DFT results

rev-vdW-DF2 run on surface reaction Al(CH3)I* → AlI* + CH3* over Al-terminated D0_23-ZrAl3(110) (remark: this method missed its lab check) finished: activation barrier from the adsorbed reactant = 0.40 eV